DFT results

HSE06 predicts that Tl2TeCl4IBr (I4, No. 79) has an energy of mixing from Tl2TeCl4I2 and Tl2TeCl4Br2 in the I4/m structure of 2.653 meV/atom.